Computed values

the surface reaction CHNH* → HCN* + H* over η2-CuAl(001) (Al/Cu termination, b < c < a setting) was studied in rev-vdW-DF2 (remark: this method missed its lab check), where its reaction barrier measured from the adsorbed reactant equals 1.70 eV.
the reaction Rh(acac)(cod)* → Rh(acac)* + cod* on Rh(211) precovered with 5.6 Al per nm² (1.78 nm² cell, acac: acetylacetonate, cod: 1,5-cyclooctadiene) was studied in optB88-vdW//rev-vdW-DF2 (remark: the same calculation in rev-vdW-DF2 missed its lab check on clean surfaces' barriers; it may split as it lands), where its reaction barrier measured from the adsorbed reactant equals 0.88 eV.
the reaction Ru(PhEt)(chd)* → Ru(PhEt)* + chd* on Ru(10-15) precovered with 5.9 O per nm² (1.69 nm² cell, PhEt: ethylbenzene, chd: 1,3-cyclohexadiene) was studied in rev-vdW-DF2 (remark: this method missed its lab check on clean surfaces' barriers; a bond is so stretched that an adsorbate may be little more than its pieces; the layer rearranges into a higher form than its reference, and a lower one may exist; the barrier may be far too high, as the path may not begin at the reactant's lowest pose; the search may have missed a lower arrangement of the layer; only an estimate, as no saddle converged), where its reaction barrier measured from the adsorbed reactant equals 0.87 eV.
Within rev-vdW-DF2, the reaction Al(C2H5)3* → Al(C2H5)2* + C2H5* on the Al/Ni termination of NiAl(110) precovered by PF3 at 2.1 per nm² (0.94 nm² of surface per periodic cell) (remark: this method missed its lab check on clean surfaces' barriers) is found to have a reaction barrier measured from the adsorbed reactant of 0.06 eV, an energy of the activated complex relative to the reactant in the gas phase of -1.05 eV and a TS energy shift, covered minus clean surface, gas-referenced of -0.07 eV.
Within rev-vdW-DF2, the reaction Ru(dmbd)(CO)3* → Ru(dmbd)(CO)2* + CO* on Al-terminated RuAl(100) precovered with 1.2 dmbd per nm² (1.61 nm² cell, dmbd: 2,3-dimethylbutadiene) (remark: this method missed its lab check on clean surfaces' barriers; the barrier may be far too high, as the path may not begin at the reactant's lowest pose; the saddle has no imaginary mode on a rigid slab) is found to have a reaction barrier measured from the adsorbed reactant of 0.91 eV.
the decomposition of *(CH3)2NNH2 to *N(CH3)2 and *NH2 on NH-modified Ir(111) (NH coverage 7.8 nm⁻²) (1.03 nm² of surface per periodic cell) was studied in r2SCAN+rVV10//rev-vdW-DF2 (remark: the same calculation in rev-vdW-DF2 missed its lab check on clean surfaces' barriers; the layer has a lower arrangement that the search missed), where its reaction barrier measured from the adsorbed reactant equals 0.50 eV.
the reaction Si3H8* → SiH3SiH2* + SiH3* on the Ni/Si termination of NiSi(111) precovered by CH2CHCH2 at 1.7 per nm² (1.16 nm² of surface per periodic cell) was studied in rev-vdW-DF2 (remark: this method missed its lab check on clean surfaces' barriers; getting through the layer probably has a higher barrier; the saddle is mainly another motion than the bond's breaking), where its reaction barrier measured from the adsorbed reactant equals 0.15 eV, its reverse activation barrier from the separately adsorbed products equals 1.53 eV, its energy of the activated complex relative to the reactant in the gas phase equals -0.48 eV and its TS energy shift, covered minus clean surface, gas-referenced equals -0.41 eV.
Cu(CH3N(CH3)CH2C(CH3)O)(ads) → Cu(ads) + CH3N(CH3)CH2C(CH3)O(ads) on θ-CuAl2(101) (Al/Cu-terminated) was studied in RPBE//rev-vdW-DF2 (remark: the saddle has no imaginary mode on a rigid slab; the barrier may be too low, as DFT didn't follow the whole path; an earlier saddle may be higher), where its reaction barrier measured from the adsorbed reactant equals 0.47 eV.
Within RPBE//rev-vdW-DF2, SiH2Cl2* → SiH2Cl* + Cl* on Si-terminated C54-TiSi2(111) with preadsorbed C6H6 at 1.7 nm⁻² (1.82 nm² of surface per periodic cell) (remark: it may split as it lands; the saddle has no imaginary mode on a rigid slab; the reactant is unbound in this method, so this means little) is found to have a reaction barrier measured from the adsorbed reactant of 0.22 eV.
the reaction Ni(CH2CHCH2)* → Ni(CH2CHCH)* + H* on Al-terminated Ni2Al3(10-11) was studied in rev-vdW-DF2 (remark: this method missed its lab check), where its reaction barrier measured from the adsorbed reactant equals 1.01 eV.
the reaction SiCl3CH3* → CH3* + SiCl3* on Co/Si-terminated CoSi2(110) was studied in rev-vdW-DF2 (remark: this method missed its lab check; a lower path, on which other bonds change too, may exist), where its reaction barrier measured from the adsorbed reactant equals 1.63 eV and its energy of the activated complex relative to the reactant in the gas phase equals 1.15 eV.
Within r2SCAN+rVV10//rev-vdW-DF2, the reaction HCOOH* → HCO* + OH* on Mo(321) precovered with 3.0 (CH3)3CN per nm² (1.67 nm² cell) (remark: the same calculation in rev-vdW-DF2 missed its lab check on clean surfaces' barriers; the layer rearranges into a lower form than its reference; the layer has a lower arrangement that the search missed; counts from the reactant's rearranged layer; the top may be too high, as its layer is in a higher form than the reactant's; the search may have missed a lower arrangement of the layer) is found to have a reaction barrier measured from the adsorbed reactant of 0.41 eV.
Within rev-vdW-DF2, the reaction Hf(NH3)Br* → HfBr* + NH3* on Hf/N-terminated HfN(100) (remark: this method missed its lab check) is found to have a reaction barrier measured from the adsorbed reactant of 0.79 eV.
Within RPBE//rev-vdW-DF2, the reaction SiI2OH* → SiI2* + OH* on Si-terminated hexagonal MoSi2(10-11) is found to have a reaction barrier measured from the adsorbed reactant of 0.11 eV.